Calculated properties

Within PW91, a neutral Mg vacancy in MgTi2O4 (I41/amd) (28-atom cell) is found to have an average DOS within approximately ±0.4 eV of the Fermi level of 0.517 states/eV per atom.

PtCo3Si4 (R3) was studied in DFT (PBEsol) (remark: doubtful: the average over energy may be far from the value at the Fermi level itself, and can even change the other way), where its average DOS within approximately ±0.4 eV of the Fermi level equals 0.353 states/eV per atom.